Simulation summary

r2SCAN gives intermetallic Nb₂CoNi₃ in P6₃/mmc, no. 194 (remark: doubtful) a bulk modulus B of 171 GPa.